Calculated properties

crystal  symmetry  theory  theoretical onset above band gap [eV]  onset of direct absorption at 10 per μm [eV]  direct absorption at 589 nm [per μm]  efficiency of an ideal solar cell 0.5 μm thick by direct absorption [%]
orthorhombic AsCuGa2Se2  Cmc21  r2SCAN shifted to the HSE06 gap  0.06  1.81  19  26.7